At the PBEsol level, the (100) surface of HfSnO4 (Cmmm) (13.4 Å film) shows an electron affinity of 6.01 eV.
At the WC level, the point defect $\mathrm{V_{N}}^{0}$ (next to 2 Hf and 4 Ti) in HfTiN (hafnium titanium nitride) (Cmmm) (24 atoms per supercell) shows a DOS within ~0.4 eV of E$_{F}$ of 0.584 states/eV per atom.